First-principles data

HSE run on 3C-SiC (space group F-43m), vacancy of Si, 3C polytype, charge -1, spin 3/2, about Td symmetry, nucleus: C with 4 Si at 1.88 to 1.91 Å, 2.96 Å from the atom with the most spin, mean of 12 alike finished: isotropic HFCC for ¹³C = 4.83 MHz, b(¹³C) (where A∥ = a + 2b) = 1.20 MHz, site spin magnetisation (Voronoi-cell integration) = 0.031 electrons, PAW-sphere s spin population of the atom = 0.003 electrons, Np↑ − Np↓ in the atom's PAW sphere = 0.017 electrons
PBEsol on HSE06 geometries run on diamond (C), Al at a substitutional site (Al_C), charge +1, spin 1, about C3v symmetry, nucleus: C with 3 C at 1.51 Å and 1 Al at 1.76 Å, 2.93 Å from the atom with the most spin (remark: probably depends on the cell's size) finished: isotropic HFCC for ¹³C = -1.61 MHz, b(¹³C) (where A∥ = a + 2b) = -0.35 MHz, site spin magnetisation (Voronoi-cell integration) = 0.009 electrons